First-principles data

According to PW6B95-D3(BJ)//ωB97X-D3(BJ), the reactant complex of the gas-phase ligand exchange TaH(CH3O)4 + AlH3 → TaH2(CH3O)3 + AlH2(CH3O) (singlet) (remark: not checked against measurements) has a ΔH(298 K) relative to separated reactants of -142.4 kJ/mol. At the DFT (PBEsol) level, a periodic (111) heterostructure of alternating BaTiO3 and BaSnO3 perovskite layers (1 and 1 cation planes in turn, stress-free, space group Fm-3m) (remark: not checked against measurements) shows a frequency of the lowest optical mode at Γ in the 40-atom cell without LO-TO splitting of 96 cm-1 and a Gamma-point frequency of the top optical branch (40-atom cell, nonanalytic term omitted) of 749 cm-1. According to r2SCAN ΔSCF on r2SCAN+rVV10 geometries, an F atom (bonded to 2 Hf of the surface) of reacted XeF2 (split into Xe (with no bond to the surface) and 2 × F (on Hf)) on hydroxylated m-HfO2(-111) with 2.3 terminal OH, 2.3 bridging OH and 2.3 H2O per nm² (at a coverage of 0.76/nm²) (remark: not checked against measurements; other products may be lower) has a F 1s core-electron binding energy shift (ΔCEBE) relative to F bound to Xe in an isolated XeF2 molecule of -1.76 eV, a ΔBE_initial(F 1s) vs. F bonded to Xe in XeF2(g) of -0.79 eV and a final-state contribution to the F 1s core-level shift relative to F bonded to Xe in gas-phase XeF2 of -0.97 eV. According to r2SCAN+rVV10, a shorted capacitor of polar (Pca21) ZrO2 (001) between W(110) electrodes (8 cation planes thick, bcc W strained to fit the film, abrupt single-domain model, polarization counted from cubic fluorite, with 1 O added for each outermost cation at its top interface, polarized away from the top interface, planes counted from the interface that the polarization points away from) (remark: not checked against measurements) has a polar cation–anion off-centring along the film normal in cation layer 1 of 0.27 Å, a polar cation–anion off-centring along the film normal in cation layer 2 of 0.27 Å, a polar cation–anion off-centring along the film normal in cation layer 3 of 0.28 Å, a polar cation–anion off-centring along the film normal in cation layer 4 of 0.29 Å, a polar cation–anion off-centring along the film normal in cation layer 5 of 0.29 Å and a polar cation–anion off-centring along the film normal in cation layer 6 of 0.30 Å.